DFT results

We ran r²SCAN+rVV10 on the band of the Si-O stretch of OH bonded to Si (2 modes per cell) at the reacting site after the step O-HfBr3* + NH3 → O-HfBr2(NH2)* + HBr (earlier: HfBr4 binds at O-H and loses Br as HBr) on Q³ α-cristobalite SiO₂(101) surface (4.9 SiOH nm⁻²) (in-plane cell area of 1.6 nm²) (remark: the product may have lower forms) and found that its mean length of the stretching bonds is 1.612 Å and its Cartesian force constant between the bond's two atoms (along the bond) is 29.0 eV/Å².

We ran DFT (PBEsol) on the band of the Hf-O stretch of OH bonded to Hf (one mode per cell) at the reacting site after the step O-H* + O-Hf(OH)3* → (O)2Hf(OH)2* + H2O (earlier: HfCl4 binds at O-H and loses Cl as HCl, then H2O replaces the grafted group's Cl with OH, releasing HCl (three times)) on hydroxylated (-111) surface of monoclinic HfO₂ with 2.3 terminal OH/nm² and 2.3 bridging OH/nm² (in-plane cell area of 1.3 nm²) (remark: the product may have lower forms) and found that its mean length of the stretching bonds is 1.934 Å.